Q: What does rev-vdW-DF2 give for the decomposition of adsorbed IrO(acac) to adsorbed Ir(acac) and an adsorbed O atom on Ir(211) (acac: acetylacetonate) (remark: the barrier may be too low, as DFT didn't follow the whole path)?
A: The Ir-O distance in the transition state (breaking bond) is 3.05 Å, the magnitude of the transition state's imaginary frequency (rigid slab) is 147 cm-1, the net Bader charge on the adsorbate in the transition state is -1.09 e and the zero-point correction to the forward barrier is -0.02 eV.